* amorphous Ga-Zn oxide (Ga:Zn = 5:1), H atom (of a hydroxyl; nearest O at 0.974 and 2.15 Å; its O has Ga at 1.92 Å (which has 4 O), Ga at 2.17 Å (4 O)) at interstitial H (charge -1; as a hydroxyl; nearest metals Ga at 2.3 Å, Zn at 2.4 Å, Ga at 2.5 Å, Ga at 2.6 Å and Ga at 2.7 Å): LAK on r²SCAN geometries (remark: such values missed their lab check, which had only other elements; a learned potential made the glass; metals trap two of the electrons, and in HSE06 such forms are almost never as stable as charge +1; includes a lasting rearrangement of the glass) quadrupole coupling C_Q of ²H 0.271 MHz, field-gradient asymmetry η 0.06
* dissociative electron capture by gaseous TiClBr2 to give TiBr2⁻ and atomic chlorine: ωB97M-V//ωB97X-D3(BJ) (remark: not checked against measurements; a ground state's spin is unsure) thermochemical threshold energy at 0 K 2.90 eV
* rutile TiO2 with 1 Y for Ti and 1 F for O in 16 formula units, lowest arrangement found, stress-free, space group Cm, the ideal rutile cell's axes a ≤ b, single domain at 0 K and fixed strain: LDA (remark: the same calculation in r2SCAN+rVV10 missed its lab check; the rutile cell can't hold a distortion that may lower it; functionals disagree on how polar it is; the cell is polar, so this may be a frozen ferroelectric's response; undoped rutile TiO2 comes out much too soft) lowest principal static permittivity 280, middle principal static permittivity 296, highest principal static permittivity 640
* extra Co atom in organosilicate glass (SiCOH) with one methyl group to each Si, q = +2, E_F = E_g/2 above the VBM, average of the lowest-energy sites of all cells: r2SCAN (remark: not checked against measurements; the glass is a bond-switching model) solution energy (against bulk Co) 4.81 eV, solution energy (against a free Co atom) 0.18 eV
* monoclinic HfO2, nitrogen–magnesium defect pair (N(O)–Mg(Hf)), ground-state configuration in each charge state: r2SCAN (remark: not checked against measurements) relaxation volume (charge +2, Fermi level at the valence band top) 4.3 Å³, relaxation volume (charge +2, Fermi level at the conduction band bottom) 6.0 Å³
* gaseous chd, name: 1,3-cyclohexadiene: ωB97M-V//ωB97X-D3(BJ) C 2p share of the orbital emptied by vertical ionization 92 %, H 1s share of the orbital emptied by vertical ionization 7 %, root-mean-square radius of the orbital emptied by vertical ionization 1.8 Å
* 3-layer WSe2 with AbA BcB CaC stacking, anions in capital letters, lowest plane first, gate-doped equally from both sides, carrier distribution at 300 K, atoms not allowed to move: r²SCAN+rVV10 (remark: not checked against measurements) share of the carriers on layer 1 from the bottom with 3×10¹³ holes per cm² 0.21, share of the carriers on layer 2 from the bottom with 3×10¹³ holes per cm² 0.48, share of the carriers on layer 3 from the bottom with 3×10¹³ holes per cm² 0.31, share of the carriers on layer 1 from the bottom with 1×10¹³ holes per cm² 0.17, share of the carriers on layer 2 from the bottom with 1×10¹³ holes per cm² 0.55, share of the carriers on layer 3 from the bottom with 1×10¹³ holes per cm² 0.28
* 3C-SiC (F-43m) with In on 3.7% of the C sites (1.8×10²¹ cm⁻³), periodic array of neutral dopants, at the undoped r2SCAN lattice, no spin-orbit coupling: HSE06 on r²SCAN geometries (remark: not checked against measurements) theoretical mean energy of the lowest minority-spin impurity band in the gap (above the valence band edge) 1.31 eV, theoretical bottom of the lowest minority-spin impurity band in the gap (above the valence band edge) 1.08 eV, theoretical top of the lowest minority-spin impurity band in the gap (above the valence band edge) 2.66 eV, filling of the lowest minority-spin impurity band in the gap 88 %, share on In of the lowest minority-spin impurity band in the gap 36 %, share on In's neighbors of the lowest minority-spin impurity band in the gap 31 %
* Si–N bond cleavage by HF together with H3O⁺ in the silicon nitride cluster model Si(OH)3-NHSiF3 in aqueous solution, reactants plus 3 explicit H2O, preformed etchant complex conc. 1 M, associative mechanism: r²SCAN-D4/SMD//B3LYP-D4 (remark: this method missed its lab check) Gibbs energy of the fourth transition state relative to the separated reactants (Si-N breaks and H transfer, 25 °C) 20.7 kJ/mol, Gibbs energy of the product complex relative to the separated reactants (25 °C) -31.2 kJ/mol
* antiparallel bilayer PtSe2 with AbC AcB stacking, +2% in-plane biaxial strain, sites labeled bottom to top, uppercase for anions and lowercase for cations: LDA (remark: not checked against measurements) interlayer spacing between the facing atomic planes 2.593 Å, electrostatic potential step (vacuum above minus below) 104.9 mV, interlayer shear mode of rigid layers 20.2 cm-1, interlayer breathing mode of rigid layers 33.7 cm-1, mean electrostatic potential at the upper layer's atoms minus the lower's 90.4 mV
* surface reaction CCN_ads → CN_ads + C_ads at the Al-terminated (100) surface of RuAl: harmonic transition-state theory on optB88-vdW//rev-vdW-DF2 (remark: the same calculation in rev-vdW-DF2 missed its lab check on barriers) log10 of the forward rate constant in s⁻¹ (200 °C) -5.5, log10 of the forward rate constant in s⁻¹ (300 °C) -2.2, log10 of the forward rate constant in s⁻¹ (400 °C) 0.1, log10 of the backward rate constant in s⁻¹ (300 °C, per site at unit coverages) 2.4
* beta-Si3N4, gallium incorporated on the silicon sublattice: G₀W₀@r²SCAN + r²SCAN relaxation energies (remark: may be too deep; the host's gap may be too narrow; not converged with the cell's size; not checked against measurements) transition level above valence band (0/-1) 0.72 eV
* gaseous aluminium trifluoride (AlF3), F atom (bonded to Al; one of 3 alike), isolated molecule: r²SCAN+rVV10 bond length F-Al 1.63 Å
* amorphous InGaZnO4 of low density (5.24 g/cm³), O atom (of those within 4 Å) whose 1s level changes most at an O vacancy (charge 0): LAK on r²SCAN geometries (remark: such values missed their lab check; a learned potential made the glass; some sites aren't minima in HSE06; some sites include a lasting rearrangement of the glass) size of the quadrupole coupling C_Q of ¹⁷O (mean over 32 sites) 3.78 MHz, size of the quadrupole coupling C_Q of ¹⁷O (lowest of 32 sites) 1.13 MHz, size of the quadrupole coupling C_Q of ¹⁷O (highest of 32 sites) 5.73 MHz, scatter (1σ) of the size of the quadrupole coupling C_Q of ¹⁷O (over 32 sites) 1.38 MHz, size of the quadrupole coupling C_Q of ¹⁷O (mean over the 4 sites where it's bonded to 1 Ga and 2 Zn) 5.03 MHz, size of the quadrupole coupling C_Q of ¹⁷O (mean over the 3 sites where it's bonded to 1 Ga and 3 Zn) 2.23 MHz
* gas-phase dissociative ionization e⁻ + Ni(acac)2 → Ni(acac) + acac⁺ (rearranged) + 2 e⁻, acac: acetylacetonato: r²SCAN-D4//ωB97X-D3(BJ) (remark: not checked against measurements; a ground state's spin is unsure) thermochemical threshold energy at 0 K 12.53 eV
* bare Ru(0001), reaction MoCl5 → MoCl5* (between the inhibitors) at a full inhibitor layer of acetylacetone (enol) (bound by Hacac → C5H7O2* + ½ H2; 2.5 per nm²), 1.57 nm² cell: r²SCAN+rVV10 (remark: not checked against measurements; the inhibitors move aside, over an unknown barrier) reaction energy (from the separated reactants to the adsorbed products) -3.39 eV
* bromine–zirconium neutral-atom pair in isolation, unrestricted formalism, lowest electronic state obtained: scalar-relativistic PBE0 (remark: unlike r2SCAN's) net number of unpaired spins (0.45 Å apart) 1, net number of unpaired spins (2.2 Å apart) 3
* anatase TiO2:Sn (3 Sn_Ti per 8 f.u.), single quasirandom atomic arrangement, relaxed to σ_ij = 0: HSE06 on r²SCAN+rVV10 geometries (remark: the same calculation in r2SCAN+rVV10 missed its lab check; these methods wrongly put other TiO2 phases below rutile) energy relative to the rutile phase -1.1 meV per formula unit
* SiH3N(CH3)2* dissociation to N(CH3)2* and SiH3* on the silicon-terminated hexagonal MoSi2(10-11) surface: rev-vdW-DF2 (remark: this method missed its lab check) activation barrier from the adsorbed reactant 0.47 eV, energy of the transition state relative to the gas-phase reactant -0.24 eV
* clean, distorted cubic TaN(100) surface, O atom (bonded to H and C, and to Ta of the surface) of intact adsorbed HCOOH, at a coverage of 0.65/nm²: r²SCAN ΔSCF on r²SCAN+rVV10 geometries (remark: not checked against measurements; the thin slab distorts; the surface is metastable, as it has a lower form; the slab is probably too thin, so it may be 0.4 eV off; at best metastable, as a reacted form is lower) core-level O 1s binding-energy shift (relative to O bonded to H and C in gaseous HCOOH, after adding the adsorbate-free surface's work function) -3.87 eV, initial-state part of the O 1s shift (relative to O bonded to H and C in gaseous HCOOH, after adding the adsorbate-free surface's work function) -0.47 eV, final-state (screening) part of the O 1s shift (relative to O bonded to H and C in gaseous HCOOH, after adding the adsorbate-free surface's work function) -3.40 eV
* aqueous oxidation of the Si-Si bond of SiH(OH)-SiH2 in the ring SiH(OH)(SiH2)3 (a cluster model of amorphous silicon) by HO2⁻, reactants plus 3 explicit H2O, etchant conc. 1 M, multistep oxidative route: PBE0-D3(BJ)/SMD//B3LYP-D4 (remark: this method missed its lab check; the change with temperature is unreliable) log10 of the Eyring rate per bond in s⁻¹ (80 °C, 1 mol/L of etchant) 8.2
* B19 WIr: RPBE + Boltzmann transport (remark: the same calculation in r2SCAN missed its lab check) phonon-limited resistivity at 373 K (along a) 15.2 μΩ cm, phonon-limited resistivity at 373 K (along b) 15.0 μΩ cm, phonon-limited resistivity at 373 K (along c) 15.6 μΩ cm, phonon-limited resistivity at 373 K (averaged over directions) 15.3 μΩ cm
* gas-phase reaction Hf(MeCp)(OEt)3 → Hf(MeCp)(OEt)2 + OEt: ωB97M(2)//PBE0-D3(BJ) (remark: not checked against measurements) bond dissociation enthalpy at 298 K 471.3 kJ/mol
* non-crystalline In–Ga–Zn oxide with [In]:[Ga]:[Zn] = 2:3:1, O atom (bonded to 1 In and 2 Ga at 1.81 to 2.12 Å), no defects, quench #1: LAK on r²SCAN geometries (remark: such values missed their lab check; a learned potential made the glass) quadrupole coupling C_Q of ¹⁷O 4.55 MHz
* Cu on W's site in amorphous W50Si20N30, mean over sites: RPBE on r²SCAN geometries (remark: not checked against measurements; a learned potential made the glass; the glass settled further at some sites; sites were chosen for an easy hop of the host's atom) barrier to hop into a neighbouring W vacancy 0.34 eV
* interfacial Ti in the Ir(111)/Si3N4(0001) coincidence interface (beta polymorph of Si3N4), area per solute 1.60 nm², supercell with 25:3 surface cells, rotation angle 30°, in-plane strains in Si3N4 of 3.2% and 3.2%: PBEsol (remark: the same calculation in r2SCAN missed its lab check; an idealized interface, with no sites tried inside the Si3N4; includes a transfer of charge that parted faces wouldn't have) Rice-Wang change in the work of separation per solute atom (negative if embrittling) (solute on the Si3N4 fracture surface) 2.18 eV
* gaseous Se(NMe2)(OH)⁻, doublet, anion of: (dimethylamido)(hydroxo)selenium: ωB97X-D3(BJ) zero-point energy 2.542 eV
* gaseous GeCl3(Me-amd), name: trichloro(N,N'-dimethylacetamidinato)germane: B2GP-PLYP-D3(BJ)//ωB97X-D3(BJ) (remark: not checked against measurements) vertical ionization energy 8.88 eV, adiabatic ionization energy 8.43 eV, adiabatic electron affinity 1.12 eV, anion vertical detachment energy 2.78 eV
* HN(CH3)2 adsorbed on Si-terminated C54-TiSi2(111): r²SCAN+rVV10//rev-vdW-DF2 (remark: the same calculation in rev-vdW-DF2 missed its lab check) adsorption energy (negative if bound) -1.03 eV, formation energy (against CH4(g), NH3(g) and H2(g)) 1.08 eV
* amorphous indium gallium oxide with an atomic In:Ga ratio of 1:1, O atom (neighbours Ga at 1.85 Å (which has 5 O), In at 2.09 Å (5 O), In at 2.18 Å (6 O); 3.73 Å from the defect) at an O vacancy (charge +1; the missing O was bonded to 3 In; nearest metals In at 2.0 Å, In at 2.1 Å, In at 2.5 Å, Ga at 3.4 Å and In at 3.4 Å): HSE06 on r²SCAN geometries (remark: a learned potential made the glass; this form is never the stable one in HSE06) net s spin on the atom (in its PAW sphere) 0.004 electrons, net p spin on the atom (in its PAW sphere) 0.042 electrons
* hydroxyl-terminated beta-Ga2O3(010) with 5.8 terminal and 5.8 bridged OH per nm², band of the O-H stretch of OH bonded to Ga (4 modes per cell), cell area 1.4 nm²: r²SCAN+rVV10 (remark: such values missed their lab check in r2SCAN+rVV10; noisy force constants) harmonic wavenumber (intensity-weighted mean) 3800 cm-1, anharmonic wavenumber (Morse estimate) 3612 cm-1, harmonic wavenumber with D in place of H 2766 cm-1
* c-Si, oxygen–nitrogen defect pair (O(i)–N(Si)), charge +1, Cs symmetry, atom: the defect's O, with 2 Si as neighbours: r2SCAN on-site force constant (stiffest axis, with all other atoms held) 56.7 eV/Å², on-site force constant (middle axis, with all other atoms held) 4.70 eV/Å², on-site force constant (softest axis, with all other atoms held) 1.92 eV/Å²